At the DFT-HSE06 level, YSc5N6 (space group P2/m, monoclinic) shows a volume per atom of 11.9 Å3/atom.
According to r²SCAN+rVV10, WNi3B4 (space group Cm, monoclinic) has a volume per atom of 8.7 Å3/atom.